Simulation summary

orthorhombic As$_{2}$O$_{5}$, at 300 K
functional: r2SCAN
cutoff frequency for 50% of the phonon heat transport: 84 cm-1
cutoff frequency for 90% of the phonon heat transport: 207 cm-1

Cs$_{3}$Cr$_{2}$Br$_{9}$ in P6$_{3}$/mmc, at 300 K
functional: r²SCAN+U+rVV10
cutoff frequency for 50% of the phonon heat transport: 23 cm-1
cutoff frequency for 90% of the phonon heat transport: 51 cm-1